Computed values

LiScS2 (I41/amd) | DFT (PBEsol) | lowest zone-center optical phonon frequency (negative if imaginary) 126.7 1/cm | average κL at 300 K 6.069 W/(m·K) | lattice thermal conductivity perpendicular to the c axis at 300 K 7.046 W/(m·K) | c-axis κ_lat at 300 K 4.117 W/(m·K) | average lattice thermal conductivity of the isotopically pure crystal at 300 K 6.087 W/(m·K)
YCu2As2 (P-3m1) | HSE06 hybrid DFT | lowest zone-center optical phonon frequency (negative if imaginary) 67.86 1/cm
Ga2AlAsSb2 (I-4m2), -3% [110] uniaxial strain, lateral dimensions fixed | DFT (PBEsol) | lowest zone-center optical phonon frequency (negative if imaginary) 55.02 1/cm
Zr3N4 (R-3m), under biaxial strain of -1.6% in the (0001) plane | DFT (PBEsol) | lowest zone-center optical phonon frequency (negative if imaginary) 93.66 1/cm | average κL at 300 K 11.99 W/(m·K) | lattice thermal conductivity perpendicular to the c axis at 300 K 13.44 W/(m·K) | c-axis κ_lat at 300 K 9.082 W/(m·K) | average lattice thermal conductivity of the isotopically pure crystal at 300 K 12.22 W/(m·K)
Hf2ZrTa3Ti6 (Cmmm), at the lattice parameters of Hf2ZrTa3Mn6 | PET-OMat-S (machine-learned potential) | lowest zone-center optical phonon frequency (negative if imaginary) 63.51 1/cm
NiZrO3 (R-3), +1.5% biaxial strain in the (10-10) plane | rigid-ion Morse (force field) | lowest zone-center optical phonon frequency (negative if imaginary) 136.2 1/cm
Cd4SnTe5 (Immm) | DFT (PBEsol) | lowest zone-center optical phonon frequency (negative if imaginary) 37.65 1/cm
MoCo4 (I4/m) | DFT (PBEsol) | lowest zone-center optical phonon frequency (negative if imaginary) 186.2 1/cm
Hf2MoIn (P4/mmm), at 6 GPa | DFT (PBEsol) | lowest zone-center optical phonon frequency (negative if imaginary) 100.0 1/cm
SrLi2GeS2Se2 (C2), under biaxial strain of -2% in the (001) plane | r2SCAN meta-GGA | lowest zone-center optical phonon frequency (negative if imaginary) 86.55 1/cm | one-third of the trace of the high-frequency dielectric tensor 4.977 | static refractive index n(0) averaged over directions 2.231
In2GaN2As (P3m1), shear strain of +3% between the [1-100] and [11-20] directions | MACE-MPA-0 (machine-learned potential) | lowest zone-center optical phonon frequency (negative if imaginary) 56.03 1/cm
La2Ge2Se (R-3m) | HSE06 hybrid DFT | lowest zone-center optical phonon frequency (negative if imaginary) 88.08 1/cm